cubic K2GeH6 (Fm-3m, No. 225)
functional: r2SCAN+rVV10
formation enthalpy: -0.1 eV atom⁻¹

orthorhombic Ba2Bi3 (Immm, No. 71)
functional: PBEsol
phonon-limited resistivity along the most conductive direction at room temperature: 39.80 μΩ·cm
ratio of the largest to the smallest principal resistivity: 12.07
ρ_ph(77 K) from Ziman's resistivity formula: 19.51 μΩ·cm
phonon-limited (1/ρ)(dρ/dT) at room temperature: 0.337 % per K
electron mean free time in the Drude model at room temperature: 4.5 fs
ħω_p (PBEsol): 3.65 eV